Br3 Cs1 Zn1 (space group No. 12), (110)-oriented surface, 7.7 Å thick film | SevenNet-l3i5 (machine-learned potential) | surface energy 0.0 J/m²
C1 Ge2 (space group No. 141), (110)-oriented surface, 7.4 Å thick film | HISS (remark: doubtful: it includes the strain energy of another functional's geometry) | surface energy 1.9 J/m²
Sr2GeO4 (space group P21/m), (100) surface, 10.8 Å film | rigid-ion Morse (force field) | surface energy 0.6 J/m²
Au1 Mg8 Rh2 (space group No. 12), (001)-oriented surface, 18.5 Å thick film | r2SCAN | surface energy 1.5 J/m²
beta-MoNi4, (101)-oriented surface, 8.9 Å thick film | BEEF-vdW (remark: doubtful: it includes the strain energy of another functional's geometry) | surface energy 2.7 J/m²
Cu2 Ga1 Pd1 Sc4 (space group No. 166), (10-10)-oriented surface, 5.3 Å thick film | PBEsol | surface energy 1.6 J/m²
ordered In2S1.5Se1.5 (space group No. 5), (100)-oriented surface, 14.7 Å thick film | r2SCAN | surface energy 0.4 J/m²
Sr2CeO4 (space group Pbam), (010) surface, 10.3 Å film | r2SCAN | surface energy 1.0 J/m²
Cd5 S1 Se2 Te2 (space group No. 8), (010)-oriented surface, 4.4 Å thick film | r2SCAN | surface energy 0.3 J/m²
Rh2AgSn2 (space group P4/mbm), (101) surface, 11.4 Å film | PBEsol | surface energy 1.4 J/m²
As1 C2 Hf4 Sb1 (space group No. 187), (11-20)-oriented surface, 6.7 Å thick film | r2SCAN+D3(BJ)-ATM (remark: doubtful: it includes the strain energy of another functional's geometry) | surface energy 2.2 J/m²
Hg2 Mg1 Se5 Zn2 (space group No. 119), (100)-oriented surface, 8.3 Å thick film | PBEsol | surface energy 0.3 J/m²
Hf2 N1 (space group No. 58), (010)-oriented surface, 10.9 Å thick film | PBEsol | surface energy 2.8 J/m²
Ir3 Mg2 Zn3 (space group No. 38), (010)-oriented surface, 11.8 Å thick film | MACE-MPA-0 (machine-learned potential) | surface energy 1.3 J/m²
Ti6MoCo5 (space group Immm), (001) surface, 18.8 Å film | r2SCAN (remark: doubtful) | surface energy 2.3 J/m²
Br4 Fe1 Tl1 (space group No. 52), (001)-oriented surface, 15.2 Å thick film | HISS (remark: not the ground state; doubtful: it includes the strain energy of another functional's geometry) | surface energy 0.0 J/m²
Pt3Si (space group C2/m), (110) surface, 4.5 Å film | HISS (remark: doubtful: it includes the strain energy of another functional's geometry) | surface energy 1.6 J/m²
ScAuSn (space group P63mc), (10-10) surface, 7.8 Å film | HSEsol (remark: doubtful: it includes the strain energy of another functional's geometry) | surface energy 1.6 J/m²
Np1 Pd2 Si2 (space group No. 139), (100)-oriented surface, 4.0 Å thick film | PBEsol+SOC (remark: not the ground state) | surface energy 1.8 J/m²
YNi4Sb2 (space group P42/mnm), (100) surface, 7.4 Å film | PET-OMat-S (machine-learned potential) | surface energy 1.2 J/m²
Hf2 N4 Nb1 Ti1 (space group No. 119), (100)-oriented surface, 11.0 Å thick film | HSE06 (remark: doubtful: it includes the strain energy of another functional's geometry) | surface energy 1.4 J/m²
Ga2 Pt2 Zn1 (space group No. 127), (100)-oriented surface, 6.9 Å thick film | vdW-DF-C09 (remark: doubtful: it includes the strain energy of another functional's geometry) | surface energy 1.9 J/m²
Ga1 Sc2 Zn1 (space group No. 225), (110)-oriented surface, 4.7 Å thick film | WC (remark: doubtful: it includes the strain energy of another functional's geometry) | surface energy 1.6 J/m²
S3 Ti1 V1 (space group No. 11), (010)-oriented surface, 9.7 Å thick film | WC (remark: doubtful: it includes the strain energy of another functional's geometry) | surface energy 1.0 J/m²